Computed values

GdCoSi3 in I4mm, (100) surface, 8.1 Å film
functional: PBEsol
mean nearest-neighbour distance: 2.350 angstrom
slab thickness d between the centres of the outermost atoms: 6.239 angstrom
minimum nearest-neighbour distance: 2.164 angstrom

(1 0 0)-oriented GaAl<sub>2</sub>PAs<sub>2</sub> surface in Immm, no. 71, t<sub>film</sub> = 3.6 Å
functional: r2SCAN
mean nearest-neighbour distance: 2.351 angstrom
slab thickness d between the centres of the outermost atoms: 2.619 angstrom
minimum nearest-neighbour distance: 2.293 angstrom

Cs2NaTiBr6 in Fm-3m, (110) surface, 11.5 Å film
functional: r2SCAN
mean nearest-neighbour distance: 2.842 angstrom
slab thickness d between the centres of the outermost atoms: 11.40 angstrom
minimum nearest-neighbour distance: 2.493 angstrom

(0 0 1)-oriented CoNi<sub>2</sub> surface in I4<sub>1</sub>/amd, no. 141, t<sub>film</sub> = 5.2 Å
functional: r2SCAN
mean nearest-neighbour distance: 2.436 angstrom
slab thickness d between the centres of the outermost atoms: 3.424 angstrom
minimum nearest-neighbour distance: 2.426 angstrom

(1 0 0)-oriented NaMgSb surface in P4/nmm, no. 129, t<sub>film</sub> = 11.5 Å
functional: r2SCAN
mean nearest-neighbour distance: 2.923 angstrom
slab thickness d between the centres of the outermost atoms: 9.394 angstrom
minimum nearest-neighbour distance: 2.716 angstrom

(0001)-oriented Ta<sub>2</sub>Nb<sub>5</sub> surface in R-3m, no. 166, t<sub>film</sub> = 6.6 Å
functional: r2SCAN
mean nearest-neighbour distance: 2.674 angstrom
slab thickness d between the centres of the outermost atoms: 5.020 angstrom
minimum nearest-neighbour distance: 2.510 angstrom

(0 1 0)-oriented HfSn<sub>2</sub>GeO<sub>8</sub> surface in Immm, no. 71, t<sub>film</sub> = 10.0 Å
functional: r2SCAN
mean nearest-neighbour distance: 1.961 angstrom
slab thickness d between the centres of the outermost atoms: 9.065 angstrom
minimum nearest-neighbour distance: 1.808 angstrom

(0 1 0)-oriented ordered Cs<sub>0.4</sub>Li<sub>0.6</sub>At surface in C2/m, no. 12, t<sub>film</sub> = 4.8 Å
functional: HSE06
mean nearest-neighbour distance: 2.997 angstrom
slab thickness d between the centres of the outermost atoms: 4.943 angstrom
minimum nearest-neighbour distance: 2.748 angstrom

Mg2Sc2Ag3 in R-3m, (10-11) surface, 8.1 Å film
functional: r2SCAN
mean nearest-neighbour distance: 2.755 angstrom
slab thickness d between the centres of the outermost atoms: 6.503 angstrom
minimum nearest-neighbour distance: 2.704 angstrom

(1 0 0)-oriented FrAuI<sub>2</sub>Cl surface in I4/mmm, no. 139, t<sub>film</sub> = 16.2 Å
functional: HSE06
mean nearest-neighbour distance: 2.789 angstrom
slab thickness d between the centres of the outermost atoms: 16.51 angstrom
minimum nearest-neighbour distance: 2.285 angstrom

(11-20)-oriented RaCoO<sub>6</sub>At surface in P312, no. 149, t<sub>film</sub> = 10.4 Å
functional: HSE06
mean nearest-neighbour distance: 1.933 angstrom
slab thickness d between the centres of the outermost atoms: 9.778 angstrom
minimum nearest-neighbour distance: 1.603 angstrom

(1 0 0)-oriented Ti<sub>2</sub>VO<sub>4</sub> surface in Fdd2, no. 43, t<sub>film</sub> = 4.7 Å
functional: PBEsol
mean nearest-neighbour distance: 1.898 angstrom
slab thickness d between the centres of the outermost atoms: 3.836 angstrom
minimum nearest-neighbour distance: 1.864 angstrom

Ca3Mg2Al in P4/mmm, (110) surface, 10.8 Å film
functional: r2SCAN
mean nearest-neighbour distance: 3.261 angstrom
slab thickness d between the centres of the outermost atoms: 8.833 angstrom
minimum nearest-neighbour distance: 3.200 angstrom

(10-10)-oriented RhNiP surface in P-62m, no. 189, t<sub>film</sub> = 10.2 Å
functional: r2SCAN
mean nearest-neighbour distance: 2.255 angstrom
slab thickness d between the centres of the outermost atoms: 8.775 angstrom
minimum nearest-neighbour distance: 2.200 angstrom

(1 1 0)-oriented K<sub>2</sub>NiF<sub>6</sub> surface in Fm-3m, no. 225, t<sub>film</sub> = 5.7 Å
functional: HSE06
mean nearest-neighbour distance: 1.977 angstrom
slab thickness d between the centres of the outermost atoms: 5.051 angstrom
minimum nearest-neighbour distance: 1.758 angstrom

(0 1 0)-oriented MgTl<sub>2</sub>Cl<sub>4</sub> surface in C2/m, no. 12, t<sub>film</sub> = 9.5 Å
functional: HSE06
mean nearest-neighbour distance: 2.580 angstrom
slab thickness d between the centres of the outermost atoms: 8.827 angstrom
minimum nearest-neighbour distance: 2.289 angstrom

(0 0 1)-oriented Mn<sub>4</sub>Al<sub>3</sub> surface in I4/mmm, no. 139, t<sub>film</sub> = 10.4 Å
functional: PBEsol
mean nearest-neighbour distance: 2.418 angstrom
slab thickness d between the centres of the outermost atoms: 8.556 angstrom
minimum nearest-neighbour distance: 2.369 angstrom

Nb, film, in (111) orientation,, thickness of about 11 Å, with substitution of the outermost Nb by W
functional: PBEsol
mean nearest-neighbour distance: 2.720 angstrom
out-of-plane distance between the outermost atoms: 8.489 angstrom
substituent–host NN distance in the slab: 2.617 angstrom

LiLuNiGe in F-43m, (110) surface, 8.7 Å film
functional: r2SCAN
mean nearest-neighbour distance: 2.521 angstrom
slab thickness d between the centres of the outermost atoms: 9.738 angstrom
minimum nearest-neighbour distance: 2.382 angstrom

(1 0 1)-oriented MoCuAl<sub>4</sub> surface in P4/mmm, no. 123, t<sub>film</sub> = 16.9 Å
functional: r2SCAN
mean nearest-neighbour distance: 2.490 angstrom
slab thickness d between the centres of the outermost atoms: 14.89 angstrom
minimum nearest-neighbour distance: 2.403 angstrom

(0 0 1)-oriented La<sub>5</sub>Ir<sub>2</sub> surface in C2/c, no. 15, t<sub>film</sub> = 3.6 Å
functional: r2SCAN
mean nearest-neighbour distance: 2.705 angstrom
slab thickness d between the centres of the outermost atoms: 3.473 angstrom
minimum nearest-neighbour distance: 2.641 angstrom

(1 0 0)-oriented ordered InP<sub>0.6</sub>As<sub>0.4</sub> surface in C2, no. 5, t<sub>film</sub> = 14.1 Å
functional: r2SCAN
mean nearest-neighbour distance: 2.569 angstrom
slab thickness d between the centres of the outermost atoms: 14.05 angstrom
minimum nearest-neighbour distance: 2.395 angstrom

(11-20)-oriented ordered Cd<sub>0.75</sub>Hg<sub>0.25</sub>Te surface in P3m1, no. 156, t<sub>film</sub> = 4.6 Å
functional: HSE06
mean nearest-neighbour distance: 2.752 angstrom
slab thickness d between the centres of the outermost atoms: 2.773 angstrom
minimum nearest-neighbour distance: 2.738 angstrom

(0 1 0)-oriented V<sub>3</sub>Mo<sub>2</sub>Ru surface in Cmmm, no. 65, t<sub>film</sub> = 12.8 Å
functional: r2SCAN
mean nearest-neighbour distance: 2.560 angstrom
slab thickness d between the centres of the outermost atoms: 10.74 angstrom
minimum nearest-neighbour distance: 2.506 angstrom

(1 1 0)-oriented cubic ZnO<sub>2</sub> surface, t<sub>film</sub> = 3.4 Å
functional: HSE06
mean nearest-neighbour distance: 1.637 angstrom
slab thickness d between the centres of the outermost atoms: 3.149 angstrom
minimum nearest-neighbour distance: 1.464 angstrom

Ta<sub>3</sub>Cr, film, in (110) orientation,, thickness of about 9 Å, with substitution of the outermost Cr by Mn
functional: PBEsol
mean nearest-neighbour distance: 2.577 angstrom
out-of-plane distance between the outermost atoms: 6.517 angstrom
substituent–host NN distance in the slab: 2.473 angstrom

(0 0 1)-oriented YIr<sub>4</sub>Ga<sub>6</sub> surface in I-42m, no. 121, t<sub>film</sub> = 4.6 Å
functional: r2SCAN
mean nearest-neighbour distance: 2.503 angstrom
slab thickness d between the centres of the outermost atoms: 3.657 angstrom
minimum nearest-neighbour distance: 2.441 angstrom

(1 0 0)-oriented FrLiPo surface in P4/nmm, no. 129, t<sub>film</sub> = 7.7 Å
functional: HSE06
mean nearest-neighbour distance: 3.167 angstrom
slab thickness d between the centres of the outermost atoms: 5.658 angstrom
minimum nearest-neighbour distance: 2.822 angstrom

(0 1 0)-oriented WIrO<sub>4</sub> surface in Cmmm, no. 65, t<sub>film</sub> = 10.0 Å
functional: r2SCAN
mean nearest-neighbour distance: 1.962 angstrom
slab thickness d between the centres of the outermost atoms: 9.117 angstrom
minimum nearest-neighbour distance: 1.921 angstrom

(1 1 0)-oriented chalcopyrite In<sub>0.5</sub>Ga<sub>0.5</sub>Sb surface, t<sub>film</sub> = 13.4 Å
functional: HSE06
mean nearest-neighbour distance: 2.697 angstrom
slab thickness d between the centres of the outermost atoms: 12.00 angstrom
minimum nearest-neighbour distance: 2.631 angstrom

IrSi in P21/c, (100) surface, 12.6 Å film
functional: r2SCAN
mean nearest-neighbour distance: 2.403 angstrom
slab thickness d between the centres of the outermost atoms: 10.77 angstrom
minimum nearest-neighbour distance: 2.397 angstrom

(0 1 0)-oriented Sr<sub>2</sub>PtZn surface in P2<sub>1</sub>/m, no. 11, t<sub>film</sub> = 4.4 Å
functional: r2SCAN
mean nearest-neighbour distance: 2.707 angstrom
slab thickness d between the centres of the outermost atoms: 2.665 angstrom
minimum nearest-neighbour distance: 2.419 angstrom